Computed values

formula & space group & method & energy of formation [eV per atom] \\
\hline
Zn5BeSe4Br4 & P-42m & HSEsol & -0.9 \\
Sc2(CN2)3 & R-3c & DFT-HSE06 & -0.8 \\
SrCu2Be & R-3m & DFT-r2SCAN & 0.0 \\
Li₃Mn₃Sn₂ & P4mm & DFT-r2SCAN & -0.2 \\